When Ta₃WTi₂C₆ (P-3m1) (+1% uniaxial strain along [11-20], other dimensions held) is calculated with HSE, the DOS near EF (about ±0.4 eV) is 0.262 states/eV per atom, the energy relative to the unstrained structure is 2.054 meV per atom and the uniaxial normal stress (compression negative) is 6.138 GPa.
When TaMo₃SSe₇ (Pm) is calculated with rev-vdW-DF2, the DOS near EF (about ±0.4 eV) is 0.345 states/eV per atom.
We ran rev-vdW-DF2 on Li₂CaAsP (Fmm2) (Fmm2 order) and found that its DOS near EF (about ±0.4 eV) is 0.172 states/eV per atom.
When Sn₄Zn₂S₃Se₃ (C2/m) (at 3 GPa) is calculated with GGA-PBEsol, the DOS near EF (about ±0.4 eV) is 0.185 states/eV per atom.
We ran r²SCAN on TiVPb₂S₈ (P-3m1) and found that its DOS near EF (about ±0.4 eV) is 0.315 states/eV per atom, its near-EF spin polarization is 65.11 % and its largest local spin magnetic moment μ_spin is 1.448 μB.
We ran LDA on TaCoSi (P4/nmm) and found that its DOS near EF (about ±0.4 eV) is 0.648 states/eV per atom.
We ran WC on Y₂HfTaZn₁₂ (P-6m2) and found that its DOS near EF (about ±0.4 eV) is 0.420 states/eV per atom.
When Sc₈ZrN₆ (R-3) (at 1.5 GPa) is calculated with TASK, the DOS near EF (about ±0.4 eV) is 0.335 states/eV per atom.
We ran OFR2 on TiVCr₂N₄ (Pm) (remark: doubtful) and found that its DOS near EF (about ±0.4 eV) is 0.393 states/eV per atom, its near-EF spin polarization is -32.86 % and its largest local spin magnetic moment μ_spin is 2.518 μB.
We ran r²SCAN on TiV₁₅ (Pm-3m) (on the lattice of TiNb15) (remark: doubtful) and found that its DOS near EF (about ±0.4 eV) is 1.331 states/eV per atom, its near-EF spin polarization is 12.17 % and its largest local spin magnetic moment μ_spin is 2.363 μB.
We ran r²SCAN on Au₄In₃Sn₃Sb₂ (R3m) (-0.5% biaxial strain in the (0001) plane) and found that its DOS near EF (about ±0.4 eV) is 0.407 states/eV per atom, its energy relative to the unstrained structure is 0.180 meV per atom and its half-trace of the in-plane stress tensor (compression negative) is -0.255 GPa.
We ran GGA-PBEsol on Ti₃IrNi₃Si₅ (R3m) (+2% biaxial strain in the (0001) plane) and found that its DOS near EF (about ±0.4 eV) is 0.515 states/eV per atom, its energy relative to the unstrained structure is 8.956 meV per atom and its half-trace of the in-plane stress tensor (compression negative) is 4.638 GPa.
When LaY₂O₄ (Cmcm) is calculated with vdW-DF-cx, the DOS near EF (about ±0.4 eV) is 0.227 states/eV per atom.
When Ta4VW (Pmma) is calculated with HSE, the DOS near EF (about ±0.4 eV) is 0.974 states/eV per atom.
When TiPtS₂Se₂ (P-3m1) is calculated with r2SCAN+rVV10, the DOS near EF (about ±0.4 eV) is 0.246 states/eV per atom.
When Lu₆As₂Sb₃Bi (C2/m) is calculated with BEEF-vdW, the DOS near EF (about ±0.4 eV) is 0.147 states/eV per atom.
When Mn₄CrSi₃ (I4/mcm) is calculated with GGA-PBEsol, the DOS near EF (about ±0.4 eV) is 0.993 states/eV per atom, the near-EF spin polarization is -0.51 % and the largest local spin magnetic moment μ_spin is 1.061 μB.
We ran TM on ZrTaGaC (P3m1) and found that its DOS near EF (about ±0.4 eV) is 0.329 states/eV per atom.
When Au₆In₅Bi (R32) (+1.5% uniaxial strain along [1-100]) is calculated with r2SCAN+SOC, the DOS near EF (about ±0.4 eV) is 0.357 states/eV per atom.
We ran LDA on KTi2PbO6 (C2/c) and found that its DOS near EF (about ±0.4 eV) is 0.210 states/eV per atom.
We ran HSE12s on Nb₃VCr₂Co₂ (Fmm2) and found that its DOS near EF (about ±0.4 eV) is 0.621 states/eV per atom.
We ran r²SCAN on Ta₃WAl₁₂ (Immm) (+3% biaxial strain in the (001) plane, other dimensions held) and found that its DOS near EF (about ±0.4 eV) is 0.276 states/eV per atom, its energy relative to the unstrained structure is 30.79 meV per atom and its half-trace of the in-plane stress tensor (compression negative) is 9.926 GPa.
We ran GGA-PBEsol on CaFeCoSiGe (P4mm) and found that its DOS near EF (about ±0.4 eV) is 0.704 states/eV per atom, its near-EF spin polarization is -29.89 % and its largest local spin magnetic moment μ_spin is 0.975 μB.
We ran GGA-PBEsol on Co2Fe5Ni5 (C2/m) and found that its DOS near EF (about ±0.4 eV) is 0.981 states/eV per atom, its near-EF spin polarization is -43.23 % and its largest local spin magnetic moment μ_spin is 2.660 μB.
When La2SbSe (Fd-3m) (+2.4% biaxial strain in the (001) plane) is calculated with HSE, the DOS near EF (about ±0.4 eV) is 0.353 states/eV per atom.
We ran HSE on HfZrV₆Ge₄ (Amm2) (on the lattice of HfZrTi6Ge4) and found that its DOS near EF (about ±0.4 eV) is 0.352 states/eV per atom.
We ran vdW-DF-C09 on Co2AgS4 (Fd-3m) and found that its DOS near EF (about ±0.4 eV) is 0.575 states/eV per atom.
We ran GGA-PBEsol on Sn₄Si₃ (R3m) (+1% biaxial strain in the (0001) plane) and found that its DOS near EF (about ±0.4 eV) is 0.121 states/eV per atom, its energy relative to the unstrained structure is 1.916 meV per atom and its half-trace of the in-plane stress tensor (compression negative) is 1.073 GPa.
We ran r²SCAN on Al₆Se₃S₂ (R-3m) and found that its DOS near EF (about ±0.4 eV) is 0.242 states/eV per atom.
We ran LDA on TiTa₂VS₈ (P2/m) and found that its DOS near EF (about ±0.4 eV) is 0.554 states/eV per atom, its near-EF spin polarization is 13.46 % and its largest local spin magnetic moment μ_spin is 0.926 μB.
We ran HSE06+D3(BJ) on As (Pm-3m) (remark: doubtful) and found that its DOS near EF (about ±0.4 eV) is 0.208 states/eV per atom.
We ran GGA-PBEsol on TaMn₂In (P4/mmm) (spins alternating (001) planes) and found that its DOS near EF (about ±0.4 eV) is 1.555 states/eV per atom, its largest local spin magnetic moment μ_spin is 0.000 μB and its energy referenced to the solution from a ferromagnetic initial guess is 118.4 meV per Mn atom.